DFT results

Q: What does r²SCAN give for a neutral vacant S site (next to 2 Mo and 1 W) in a sheet of ZrWMoS$_{6}$ (27-atom supercell, referenced to the pure elements)?
A: The formation energy is 3.1 eV.